DFT-r2SCAN run on Cu₂RhSe₄ (space group P2/m), (001) surface plane, 11.4 Å thick finished: DOS within ~0.2 eV of E_F = 0.396 states/eV per atom
DFT-r2SCAN run on Hf₃TaSb₄ (space group R3) (remark: doubtful) finished: HfSb–TaSb mixing energy (P213 endmembers as reference) = -3.273 meV atom⁻¹
HSE12s run on RhTaO4 (space group P2/c), (001) surface, 7.7 Å film finished: IP = 7.19 eV
DFT-r2SCAN run on Li₂Sc₂Ti₃RuO₁₂ (space group P1) finished: mean interatomic distance between ruthenium and its 6 nearest neighbouring atoms = 1.989 Å
DFT-r2SCAN run on ordered Cd₀.₈Zn₀.₂Se₀.₆S₀.₂Te₀.₂ (space group C2) finished: a-axis length = 6.072 Å, cell length b = 30.35 Å, cell length c = 4.305 Å, density = 5.409 g/cm3, ⟨d_NN⟩ = 2.597 Å, mean interatomic distance between sulfur and its 4 nearest neighbouring atoms = 2.495 Å
DFT-r2SCAN run on CuAl3 (space group R-3m), Hg substituting for Al (site 1 of 4), 1 in 24 finished: a-axis length = 2.810 Å, cell length c = 52.20 Å, mean distance between the dopant and its 12 nearest neighbours = 2.859 Å, ΔV/V (per-atom volumes) = 1.446 %
DFT-r2SCAN run on Sr₂AuZn₄Al₃ (space group P-4m2), neutral Sr vacancy (V_Sr), 40 atoms/cell finished: DOS within ~0.4 eV of E_F = 0.388 states/eV per atom
DFT (LDA) run on Cs₂PbBr₄ (space group C2/m), (100) surface plane, 6.2 Å thick (remark: doubtful: it includes the strain energy of another functional's geometry) finished: surface energy = 0.19 J/m^2
DFT-r2SCAN run on Mg₃Au₂Zn₂ (space group Cmmm), (100) surface plane, 10.1 Å thick finished: surface energy = 1.03 J/m^2
DFT-r2SCAN run on tetragonal H₆PNO₄, Sb dopant on a P site (Sb_P), 1 in every 4 substituted finished: a-axis length = 7.448 Å, cell length c = 7.818 Å, mean distance between the dopant and its 4 nearest neighbours = 1.879 Å, ΔV/V (per-atom volumes) = 5.604 %
SevenNet-0 (machine-learned potential) run on Cd₂ZnSSe₂ (space group Cmc2₁), (110) surface plane, 18.6 Å thick finished: surface energy = 0.64 J/m^2
HISS run on Cu₂ZnAlTe₄ (space group I-42m), neutral Al-on-Cu antisite (Al_Cu), 32 atoms/cell finished: DOS within ~0.4 eV of E_F = 0.254 states/eV per atom
DFT-PBEsol run on Sn₃Ge₄ (space group P-1), neutral Sn vacancy (V_Sn) (site 3 of 3), supercell size: 28 atoms, chemical potential limit: Ge-rich finished: E_f = 1.89 eV
DFT-HSE06 run on ZrSnPt2S8 (space group P3m1), neutral Li interstitial, 36-atom cell, from the pure elements (remark: doubtful: it includes the strain energy of another functional's geometry) finished: E_f = -1.49 eV
HISS run on Ca₃SbBr₃ (space group Pm-3m) finished: calculated widest band gap in the vicinity of the Fermi level = 2.834 eV, calculated ε(lowest unoccupied) − ε(highest occupied) = 2.834 eV
DFT (LDA) run on V₂Co₂Zn (space group P4/mbm), (100) surface plane, 10.1 Å thick (remark: doubtful: it includes the strain energy of another functional's geometry) finished: surface energy = 3.43 J/m^2
HISS run on Ta₂MoN₃ (space group Pmc2₁), (110) surface plane, 8.2 Å thick finished: WF = 3.78 eV
DFT-r2SCAN run on CdBi2 (space group I4122), In substituting for Cd, 1 in 8 finished: substitution energy E_sub = -0.07 eV
DFT-r2SCAN run on TiCoNiZn (space group F-43m), (110) surface plane, 8.1 Å thick finished: ⟨d_NN⟩ = 2.407 Å, slab thickness between the outermost nuclei = 6.522 Å, minimum interatomic distance = 2.324 Å
PET-OMAD-S (machine-learned potential) run on CaGaI3 (space group C2/m), (110) surface, 19.4 Å film finished: surface energy = 0.17 J/m^2
DFT-PBEsol run on La7YGe3Se5 (space group R3m) finished: DOS within ~0.4 eV of E_F = 0.338 states/eV per atom, La₈Ge₃Se₅–Y₈Ge₃Se₅ mixing energy (R-3m endmembers as reference) = 1.666 meV atom⁻¹
DFT-r2SCAN run on TaVN (space group P3m1) finished: DOS within ~0.4 eV of E_F = 0.522 states/eV per atom
DFT-PBEsol run on Ag₅Cu₄ (space group P-3m1) finished: compression modulus = 134 GPa
AM05 run on VZn3Ga3 (space group R-3m), Ni substituting for Zn, 1 in 12 (remark: doubtful: it includes the strain energy of another functional's geometry) finished: substitution energy E_sub = -0.29 eV
MACE-MPA-0 (machine-learned potential) run on Ba₅Bi₃O (space group Fmmm), neutral Ba vacancy (V_Ba) (12-fold site), pure-element reservoirs, 36-atom supercell (remark: doubtful) finished: E_f = 2.38 eV
r²SCAN+rVV10 run on Pb4SnS5 (space group I4/m) finished: ΔH_f = -0.68 eV per atom
r²SCAN+D3(BJ) run on ordered Mg₀.₄Cd₀.₂Zn₀.₄O (space group I-4m2), Au dopant on a Mg site (Au_Mg), 1 in every 10 substituted finished: net magnetic moment of the simulation cell (spin only) = 1 μB, maximum local spin moment = 0.211 μB
DFT-HSE06 run on TaNb₂Ru₅ (space group Pbam), (100) surface plane, 13.5 Å thick finished: DOS within ~0.2 eV of E_F = 0.332 states/eV per atom
DFT-HSE06 run on ZnAl₂O₄ spinel, Sb dopant on an Al site (Sb_Al), 1 in every 16 substituted finished: a-axis length = 8.161 Å, mean distance between the dopant and its 6 nearest neighbours = 2.217 Å, ΔV/V (per-atom volumes) = 2.991 %
DFT-HSE06 run on LiLa₂NbO₆ (space group P2₁/c), (010) surface plane, 5.8 Å thick finished: ⟨d_NN⟩ = 1.986 Å, slab thickness between the outermost nuclei = 5.138 Å, minimum interatomic distance = 1.859 Å
MVS run on Mg₂YAg (space group Cmcm) finished: DOS within ~0.4 eV of E_F = 0.546 states/eV per atom
DFT-r2SCAN run on Fe₆CoGe (space group R-3m) finished: DOS within ~0.4 eV of E_F = 0.495 states/eV per atom, spin polarisation of the electronic states near the Fermi level = -31.88 %, maximum local spin moment = 2.947 μB